Computed values

Within DFT-r2SCAN, strontium monofluorophosphate (space group P2$_{1}$/c) (600 K) is found to have a lattice thermal conductivity along the a axis of 1.3 W/mK and a LTC along the c-axis of 1.3 W/mK.
PdS$_{2}$O$_{8}$ (space group C2/m) (600 K) was studied in r²SCAN+rVV10, where its κ$_{L}$ equals 3.1 W/mK, its isotope-pure lattice thermal conductivity (LTC) equals 3.1 W/mK, its lattice thermal conductivity of a polycrystal with 100 nm grains equals 2.7 W/mK, its thermal diffusivity due to phonons equals 1.1 mm²/s and its heat-capacity-weighted anharmonic linewidth-to-frequency ratio in percent equals 2.6.
Within DFT-r2SCAN, SrO$_{3}$ (space group Aea2) (300 K) is found to have a κ$_{L}$ of 3.0 W/mK, an isotope-pure lattice thermal conductivity (LTC) of 3.0 W/mK, a lattice thermal conductivity of a polycrystal with 100 nm grains of 2.4 W/mK, a thermal diffusivity due to phonons of 1.3 mm²/s and a heat-capacity-weighted anharmonic linewidth-to-frequency ratio in percent of 3.5.
Within DFT-r2SCAN, rubidium indium diphosphate (space group P2$_{1}$/c) (300 K) is found to have a lattice thermal conductivity along the a axis of 0.86 W/mK, a b-direction phonon thermal conductivity k$_{ph}$ of 0.91 W/mK and a LTC along the c-axis of 1.1 W/mK.
Within DFT-r2SCAN, filled skutterudite CeFe4P12 (space group Im-3) (at 600 K) is found to have a κ$_{L}$ of 9.7 W/mK, a lattice thermal conductivity of a polycrystal with 100 nm grains of 7.1 W/mK and a thermal diffusivity due to phonons of 3.4 mm²/s.
Within r²SCAN+U, MnBa$_{4}$Sb$_{3}$O$_{12}$ (space group Im$\bar{3}$m) (600 K) (remark: metallic, and in good metals electrons carry most of the heat; the lattice part leaves out scattering by electrons, so may be too high) is found to have a κ$_{L}$ of 2.0 W/mK, a lattice thermal conductivity of a polycrystal with 100 nm grains of 1.8 W/mK, a thermal diffusivity due to phonons of 0.72 mm²/s, a heat-capacity-weighted anharmonic linewidth-to-frequency ratio in percent of 7.3 and a Γ$_{4ph}$ as a percentage of Γ$_{total}$ for heat-carrying phonons of 15.
Within DFT-r2SCAN, kieserite-type MgSeO$_{4}$·H$_{2}$O (300 K) is found to have a κ$_{L}$ of 4.5 W/mK, an isotope-pure lattice thermal conductivity (LTC) of 4.5 W/mK, a lattice thermal conductivity of a polycrystal with 100 nm grains of 3.6 W/mK, a thermal diffusivity due to phonons of 1.9 mm²/s and a heat-capacity-weighted anharmonic linewidth-to-frequency ratio in percent of 2.1.
α-gallium(III) phosphate (300 K) was studied in DFT-r2SCAN, where its lattice thermal conductivity along the a axis equals 3.9 W/mK, its b-direction phonon thermal conductivity k$_{ph}$ equals 3.9 W/mK and its LTC along the c-axis equals 7.1 W/mK.
Within r²SCAN+U, Cr$_{3}$RbO$_{8}$ (space group C2/m) (300 K) is found to have a κ$_{L}$ of 1.6 W/mK, an isotope-pure lattice thermal conductivity (LTC) of 1.7 W/mK, a lattice thermal conductivity of a polycrystal with 100 nm grains of 1.5 W/mK, a thermal diffusivity due to phonons of 0.86 mm²/s and a heat-capacity-weighted anharmonic linewidth-to-frequency ratio in percent of 2.8.
BeYKF$_{6}$ (space group P2$_{1}$/m) (300 K) was studied in DFT-r2SCAN, where its b-direction phonon thermal conductivity k$_{ph}$ equals 1.8 W/mK and its LTC along the c-axis equals 1.1 W/mK.
C$_{16}$H$_{6}$O$_{10}$Ti$_{2}$ (space group I4$_{1}$22) (300 K) was studied in r²SCAN+rVV10, where its LTC along the c-axis equals 2.1 W/mK.
CaO$_{3}$ (space group Aea2) (300 K) was studied in DFT-r2SCAN, where its lattice thermal conductivity along the a axis equals 3.9 W/mK, its b-direction phonon thermal conductivity k$_{ph}$ equals 4.2 W/mK and its LTC along the c-axis equals 3.4 W/mK.
Ca3Co(CN)3 (space group P63/m) (at 300 K) was studied in DFT-r2SCAN, where its κ$_{L}$ equals 2.6 W/mK, its isotope-pure lattice thermal conductivity (LTC) equals 2.7 W/mK, its lattice thermal conductivity of a polycrystal with 100 nm grains equals 2.1 W/mK, its thermal diffusivity due to phonons equals 1.3 mm²/s and its heat-capacity-weighted anharmonic linewidth-to-frequency ratio in percent equals 2.6.